Computed values

When SiMe3(NHSiMe3) adsorbed on bare Mo(110) (coverage 0.89 × 10¹⁴ cm⁻², molecular state) is calculated with r2SCAN+rVV10, the shortest interfacial C-Mo bond, adsorbate C to substrate Mo is 2.63 Å, the shortest interfacial N-Mo bond, adsorbate N to substrate Mo is 2.62 Å, the largest change in silicon-nitrogen bond length on adsorption is 0.058 Å, the largest change in carbon-hydrogen bond length on adsorption is 0.026 Å and the largest change in nitrogen-hydrogen bond length on adsorption is 0.019 Å.